A Zn atom (bonded to 3 O and 1 H; to 4 O without the defect; 1.83 Å from the defect) at interstitial H (charge -1; as H on metal; nearest metals Ga at 1.7 Å, Zn at 1.8 Å, Zn at 2.1 Å, Zn at 3.3 Å and Ga at 3.7 Å) in low-density non-crystalline InGaZnO4 (mass density 5.53 g/cm³) was studied in LAK on r2SCAN geometries (remark: such values missed their lab check; a learned potential made the glass; usually not the lowest form at this charge; includes a lasting rearrangement of the glass), where its quadrupole coupling C_Q of ⁶⁷Zn equals 30.8 MHz.